We ran HSE on P1 Sb1 Sr2 Zn1 (Ima2) and found that its mixing enthalpy with respect to Ibam Sr2ZnSb2 and Ibam Sr2ZnP2 is 38.20 meV atom⁻¹.